[PET-OMat-S (machine-learned potential)] VMnFeMg (P-43m): mean atomic volume = 14 Å3/atom
[HLE16] PbMg7S6Se2 (P3m1, trigonal), on the lattice of CdMg7S6Se2: CBM effective mass = 1.59 m_e
[OFR2] MoRh (P4/mmm), -0.8% biaxial strain in the (001) plane: near-Fermi-level density of states (DOS, window half-width ≈ 0.2 eV) = 0.521 states/eV per atom, mean Fermi speed = 7.315 10⁵ m/s, strain energy per atom = 3.380 meV/atom, average in-plane stress (tensile positive) = -4.060 GPa
[DFT-r2SCAN] YCoZn4 (F-43m, cubic), at 2.5 GPa: length of lattice vector a = 7.094 Å, ρ = 7.616 g/cc, avg. NN distance rNN = 2.634 Å, minimum first-shell distance around Co = 2.938 Å, distance from Co to its farthest first-shell neighbor = 3.072 Å, ΔV/V0 = -2.156 %